{"formula": "niobium subnitride (Nb2N)", "sg": "P-31m", "case": "Rh dissolved, Δμ_i ≤ 0 and vacancy E_f ≥ 0 as the only bounds on the rich limits, no limits from other compounds", "xc": "optB86b-vdW on r2SCAN geometries", "remark": "the same calculation in r2SCAN missed its lab check", "equilibrium activation energy of diffusion by Nb vacancies, from its most stable site (Nb-rich) [eV]": 5.55, "equilibrium activation energy of diffusion by Nb vacancies, from its most stable site (N-rich) [eV]": 3.97}